DFT results

r2SCAN predicts that Fe2GaB2 in I41/amd (elements: metals) has a lowest antisite pair formation energy of 2.04 eV.

r2SCAN+rVV10 predicts that K$_{2}$CN$_{2}$ in C2/m, No. 12 has a ΔH$_{f}$ of -0.63 eV/atom.

r2SCAN gives Mn3Ge2O10 in C2/m an average volume per atom of 12.2 Å3/atom.

r2SCAN+rVV10 predicts that Al$_{2}$O$_{2}$(CN$_{2}$) in Cmc2$_{1}$, No. 36 has a net spin moment of 0.00 μB/atom.

r2SCAN predicts that Ta$_{2}$C(221) in Pbcn, No. 60 has a vacuum work function of 3.29 eV.

r2SCAN+rVV10 gives the (100) surface of Ca2LaRh2O7 in Cmc21 a vacuum work function of 3.53 eV.

HSEsol predicts that AgCd$_{2}$InSe$_{4}$ in I$\bar{4}$2m, No. 121 has a calculated E$_{g}$ of 1.11 eV.

HSE06 predicts that SrLa$_{2}$O$_{3}$S in R3m, No. 160 has a calculated lowest direct bandgap of 4.46 eV.

r2SCAN gives the (10-12) surface of Li8GeO6 in P63cm a specific surface energy of 1.04 J/m2.

r2SCAN predicts that Ir2Ga in Pmma has a net spin moment of 0.00 μB/atom.

LDA predicts that Ni$_{11}$AuSn$_{4}$Te$_{8}$ in P6$_{3}$/mmc, No. 194 has a compression modulus of 78 GPa.

HSE06 predicts that AlIrCl$_{6}$ in C2/c, No. 15 has a calculated E$_{g}$ of 3.70 eV.

r2SCAN+rVV10 predicts that KSc$_{28}$As$_{24}$Te$_{8}$ in P$\bar{3}$m1, No. 164 has a mean surface energy of the equilibrium morphology of 0.38 J/m2, a Wulff area ratio A$_{hkl}$/A$_{total}$ for the dominant form of 66 %, a Wulff shape flatness of 4.57, an equilibrium crystal shape (ECS) elongation of 1, an ECS sphericity of 0.61 and a nanoparticle formation energy (size 5 nm) of -1.402 eV/atom.

r2SCAN predicts that K$_{4}$Ti$_{7}$O$_{14}$ in P2$_{1}$, No. 4 has a ΔH$_{f}$ of -2.96 eV/atom.

r2SCAN+rVV10 gives Na$_{4}$(BH$_{4}$)$_{3}$Br in I$\bar{4}$2m, No. 121 a ΔH$_{f}$ of -0.53 eV/atom.

r2SCAN gives Sc2Ti3CN4 in I4/mmm an average volume per atom of 10.3 Å3/atom.

r2SCAN+U gives FeVSi$_{2}$O$_{6}$ in Pbcn, No. 60 a ΔH$_{f}$ of -2.62 eV/atom.

r2SCAN gives Ag$_{2}$HgSiO$_{4}$(213) in I$\bar{4}$, No. 82 a specific surface energy of 0.42 J/m2.

r2SCAN+rVV10 predicts that LiTlCa2O4 in I4/mmm has a theoretical density of 5.74 g/cm3, a decomposition energy (negative if stable) of 14 meV per atom and an E$_{coh}$ of 4.76 eV/atom.

r2SCANh predicts that Mg24PN15 in C2 has a calculated lowest direct bandgap of 2.39 eV and a theoretical density of 2.70 g/cm3.

r2SCAN+U+rVV10 gives Ni(BF4)F in P4/n a maximum magnetic moment on an individual atom of 1.74 μB, a volume magnetization μ$_{0M}$ of 0.00 T and an energy of the lowest non-ferromagnetic order relative to the ferromagnetic state of -27 meV per magnetic atom.

r2SCAN+U predicts that CuIn$_{11}$W$_{12}$O$_{48}$ in Cm, No. 8 has a theoretical density of 8.24 g/cm3 and a decomposition energy (negative if stable) of 23 meV per atom.

HSE06 gives AlThTaO$_{6}$ in P2$_{1}$2$_{1}$2$_{1}$, No. 19 a calculated E$_{g}$ of 5.32 eV.

r2SCAN predicts that L12 Ni$_{3}$Al(111) has a specific surface energy of 2.12 J/m2.